Calculated properties

Q: What does RPBE + Boltzmann transport give for orthorhombic ZrIr (#63) (remark: the same calculation in r2SCAN missed its lab check)?
A: The ρa(373 K), phonon-limited is 10.3 μΩ cm, the b-axis phonon-limited resistivity at 373 K is 55.7 μΩ cm, the ρc(373 K), phonon-limited is 20.2 μΩ cm and the average electrical resistivity over crystal directions at 373 K, phonon scattering only is 18.3 μΩ cm.

Task: estimate the HSE06 hybrid DFT result for the point defect C_O in ferroelectric orthorhombic HfO2 (charge +3, spin 1/2, on the O site with 4 Hf at a mean 2.18 Å, about C1 symmetry, nucleus: Hf with 6 O at 2.02 to 2.32 Å and 1 C at 2.25 Å, 2.25 Å from the atom with the most spin) (remark: the electron may be partly the host's own; the isotropic part lacks core polarization).
Answer: principal component of A(¹⁷⁷Hf) with the smallest absolute value 41.0 MHz, intermediate-magnitude principal value of the ¹⁷⁷Hf hyperfine tensor 43.2 MHz and largest-magnitude principal value of the ¹⁷⁷Hf hyperfine tensor 75.1 MHz

Q: What does r2SCAN meta-GGA give for an O atom (bonded to 1 In, 2 Ga and 1 Zn at 1.91 to 2.14 Å) in amorphous indium gallium zinc oxide with an atomic ratio of In:Ga:Zn = 4:1:1 (melt-quench model no. 4, without defects) (remark: such values missed their lab check; a learned potential made the glass)?
A: The C_Q(¹⁷O) is 1.75 MHz and the quadrupolar asymmetry parameter ηQ is 0.47.

Task: estimate the HSE06 ΔSCF result for a C atom (bonded to 3 Si at 1.78 to 1.79 Å; 0.0 Å from the defect's centre; 0.8 Å into the 4H-SiC from the interface at the C face (000-1) of 4H-SiC) at a C dangling bond (backed by three Si) (charge -1; 0.8 Å into the 4H-SiC from the interface at the C face (000-1) of 4H-SiC) in a stack of SiO2 on the polar faces of 4H-SiC (model 2) (remark: atoms' shifts narrowly missed their lab check; one small model of the interface).
Answer: C 1s BE shift (reference: mean peak position inside defect-free 4H-SiC) -2.23 eV

Task: estimate the r²SCAN-D4//ωB97X-D3(BJ) result for the gas-phase dissociative electron attachment e⁻ + SnMe2Br2 → SnMeBr2⁻ + CH3 (remark: not checked against measurements).
Answer: thermochemical threshold at 0 K -0.51 eV

Q: What does HSE06 ΔSCF on r²SCAN+rVV10 geometries give for an F atom (bonded to Si of the surface; one of 2 alike) of reacted XeF2 (split into Xe (with no bond to the surface) and 2 × F (on Si)) on clean Si(100)-p(2×2) surface with asymmetric dimers (coverage = 0.85/nm2) (remark: not checked against measurements; other products may be lower)?
A: The F 1s binding energy minus that of F bonded to Xe in gaseous XeF2 is -0.90 eV.

Task: estimate the rev-vdW-DF2 result for the reaction SiH4* → SiH3* + H* on Mo(110) precovered with 10.7 F per nm² (1.12 nm² cell) (remark: this method missed its lab check on clean surfaces' barriers; the layer rearranges into a higher form than its reference, and a lower one may exist; an adsorbed state may be short-lived; the layer has a lower arrangement that the search missed; the top lies below the separated reactants or products).
Answer: activation barrier for the back reaction starting from separately adsorbed products 0.97 eV

Q: What does r²SCAN + Landauer transport give for Cu substituting for Ru at the Σ3 (111)[1-10] symmetric tilt grain boundary in CsCl-type RuAl (1.62 solute atoms per nm²) (remark: this method missed its lab check on pure metals' clean boundaries; the solute hardly binds there; the solute's site lies off the boundary plane; the functionals differ widely on the added resistance; may not be converged)?
A: The ΔRA relative to the clean boundary is 0.25 fΩ m², the resistance–area product (RA) is 1.75 fΩ m², the mean probability of electron backscattering at the interface is 70.9 % and the Landauer conductance per unit area is 0.4042 ×10¹⁵ S/m².

Task: estimate the harmonic transition-state theory on optB88-vdW//rev-vdW-DF2 result for cyclo[CH(CH2CH3)CH2CH2CH2CH2]* + * → cyclo[C(CH2CH3)CH2CH2CH2CH2]* + H* over Ir(211) (remark: the same calculation in rev-vdW-DF2 missed its lab check on barriers).
Answer: log10 kf(200 °C) in s⁻¹ 7.7, log10 kf(300 °C) in s⁻¹ 8.5, log10 kf(400 °C) in s⁻¹ 9.1, log10(k_rev/s⁻¹) at 300 °C, per site at unit coverages 3.9 and log10 γ at 300 °C, γ = reaction probability per gas-surface collision 0.0

Task: estimate the r2SCAN meta-GGA result for missing oxygen atom in amorphous Ga-Zn oxide with an Ga-to-Zn atomic ratio of 1:2 (EF = E_CBM, μ = ½E(O2)) (remark: a learned potential made the glass; not checked against measurements).
Answer: std. dev. over samples of E_f at the most stable site, charge +2 0.26 eV and std. dev. over samples of E_f at the most stable site, charge 0 0.11 eV

Task: estimate the r²SCAN+rVV10 on r²SCAN geometries result for an extra Sb atom in amorphous Si2N2O (charge -1, Fermi level at mid-gap, mean over cells' lowest sites) (remark: not checked against measurements; a learned potential made the glass; the guest binds to a flaw of the glass in some cells; the glass settled further in some cells).
Answer: formation energy with μ_Sb = E(bulk Sb) 2.57 eV and solution energy (atomic Sb reference) -0.22 eV

Q: What does RPBE give for H-doped Σ13 (31-40)[0001] symmetric tilt grain boundary in hcp Ru (0.83 nm² per solute atom) (remark: the same calculation in r2SCAN missed its lab check)?
A: The segregation energy at the most stable site, relative to an interstitial site in bulk Ru (negative = favorable segregation) is -0.20 eV.

Q: What does optB88-vdW//rev-vdW-DF2 give for Al(acac)Cl2 adsorbed on Al-terminated θ-CuAl2(001) (acac: acetylacetonate) (remark: the same calculation in rev-vdW-DF2 missed its lab check on binding energies; an adsorbate has partly split)?
A: The harmonic Gibbs free energy of adsorption at 10 Pa and 200 °C is -0.74 eV, the harmonic Gibbs free energy of adsorption at 10 Pa and 300 °C is -0.43 eV and the harmonic Gibbs free energy of adsorption at 10 Pa and 400 °C is -0.12 eV.

Task: estimate the LAK on r²SCAN geometries result for an In atom (bonded to 6 O; 3.92 Å from the defect) at an O vacancy holding one H (charge +1; as H on metal; the missing O was bonded to 1 In, 1 Ga and 1 Zn; nearest metals Ga at 1.7 Å, Zn at 2.1 Å, In at 2.3 Å, Zn at 2.8 Å and Zn at 3.0 Å) in amorphous InGaZnO4 (remark: such values missed their lab check, which had only other elements; a learned potential made the glass).
Answer: ¹¹⁵In nuclear quadrupole coupling constant (C_Q) -194 MHz

Task: estimate the r²SCAN with HSE06 band edges result for the point defect Cu_i in FeSi-type RuSi (#198) (remark: an unsure finite-size correction; a lower state may be missing; such peaks were too low in GaN; this method missed its lab check on levels).
Answer: vertical emission energy for radiative hole capture by the 0 state 0.45 eV

Task: estimate the transition-state theory on rev-vdW-DF2//r²SCAN+rVV10 result for the etch step (*N)2(*NH)SiCl + HF(g) → (*N)2(*NH)SiF + HCl(g) (HF replacing Cl) on β-Si3N4(0001) at surface densities of 6.0 Cl nm⁻² and 6.0 NH nm⁻² (simulation box with 1.50 nm² in-plane area) (remark: r2SCAN+rVV10 missed its lab check on barriers).
Answer: log10 of the forward rate per vacant site (s⁻¹) from the gas at a reactant partial pressure of 1 Torr and 25 °C -20.5, log10 of the forward rate per vacant site (s⁻¹) from the gas at a reactant partial pressure of 1 Torr and 250 °C -10.6, log10 of the forward rate per vacant site (s⁻¹) from the gas at a reactant partial pressure of 1 Torr and 600 °C -5.3 and log10(k/s⁻¹) for barrier crossing from the adsorbed state at 25 °C -14.2

Task: estimate the rev-vdW-DF2 result for a 5-atom Mn cluster on monolayer WS2 (lowest form found, unreacted with the surface) (remark: the same calculation in r2SCAN+rVV10 missed its lab check; rests on an intact structure that is metastable against reacting with the surface).
Answer: splitting energy into 3-atom + 2-atom adsorbed clusters 2.34 eV

Task: estimate the transition-state theory on r²SCAN+rVV10 result for the reaction [C5H9O2]* + MoO2Cl2 → Cl* + [C5H9O2]MoO2Cl at a full inhibitor layer of pivalic acid (bound by tBuCOOH + OH* → C5H9O2* + H2O; 2.8 per nm²) on amorphous SiO2 with 4.1 OH per nm² (1.45 nm² cell, gas at 10 Pa) (remark: not checked against measurements; one patch of a glass that a learned potential made; the slab has a lower form; with estimated vibrations).
Answer: log₁₀ of the net reaction rate per surface site (s⁻¹) at 250 °C, side reactions ignored -11.3, log₁₀ of the net reaction rate per surface site (s⁻¹) at 400 °C, side reactions ignored -9.0 and log₁₀ of the net reaction rate per surface site (s⁻¹) at 550 °C, side reactions ignored -7.4

Q: What does LAK on r²SCAN geometries give for an O atom (bonded to 1 In and 3 Zn; 2.58 Å from the defect) at an O vacancy holding one H (charge -1; as H on metal; the missing O was bonded to 1 In, 1 Ga and 2 Zn; nearest metals In at 1.9 Å, Ga at 1.9 Å, Zn at 2.4 Å, Zn at 2.4 Å and Zn at 3.4 Å) in amorphous In-Ga-Zn oxide (In:Ga:Zn = 2:1:3) (remark: such values missed their lab check; a learned potential made the glass; it may ionize in a larger cell; metals trap two of the electrons, and in HSE06 such forms are almost never as stable as charge +1; the sign means little, as η is near 1)?
A: The C_Q(¹⁷O) is -1.48 MHz.

Q: What does DFT-LDA give for wurtzite-type AlN containing O at 6.25% of anion sites and charge-balancing cation vacancies at 2.08% of cation sites ((0001) film, biaxial misfit strain -3%, Al47N45O3 computational cell) (remark: the same calculation in r2SCAN+rVV10 missed its lab check)?
A: The ε∞ perpendicular to c is 4.29 and the high-frequency relative permittivity ε∞ along c is 4.56.

Q: What does r2SCAN meta-GGA give for monoclinic (P21/c) Hf0.5Zr0.5O2 with Sc on 18.8% of the cation sites and compensating vacancies on 4.69% of the O sites (stress-free, one quasi-random Hf13Zr13Sc6O61 cell) (remark: not checked against measurements)?
A: The one third of the trace of the optical dielectric tensor is 4.57.

Task: estimate the RPBE//rev-vdW-DF2 result for the surface dissociation step CH3CH(CH2)NC(CH3)NCH(CH3)CH3* + * → CH3CH(CH3)NC(CH3)NC(CH2)CH3* + H* on Co/Si-terminated CoSi(100) (remark: not checked against measurements).
Answer: reaction energy with each species adsorbed separately 0.04 eV

Task: estimate the LC-ωPBE-D3(BJ)/SMD//B3LYP-D4 result for the aqueous cleavage of the Si-B bond of Si(OH)3-BH3⁻ (a cluster model of boron-doped silicon) by water (3 additional explicit water molecules, pure water, direct pathway without an adduct) (remark: this method missed its lab check).
Answer: reactant-complex free energy at 25 °C, referenced to the free reactants 16.6 kJ mol⁻¹, Gibbs energy of the first transition state relative to the separated reactants (2 H transfers, 25 °C) 138.3 kJ/mol, ΔG(IM1) vs. separated reactants (bond intact, 25 °C) 68.8 kJ mol⁻¹, G_rel of the 2nd TS (2 H transfers, T = 25 °C, zero at isolated reactants) 68.6 kJ mol⁻¹, Gibbs energy of the second intermediate relative to the separated reactants (with the bond whole, 25 °C) 38.9 kJ/mol and Gibbs energy of the third transition state relative to the separated reactants (Si-O forms, Si-B breaks and 3 H transfers, 25 °C) 72.5 kJ/mol

Task: estimate the HSE06 on r²SCAN+rVV10 geometries result for an anatase-type TiO2–SiO2 superlattice with (001) stacking (layer thicknesses of 3 and 1 cation planes, stress-free C2 structure) (remark: not checked against measurements).
Answer: computed electronic band gap 3.66 eV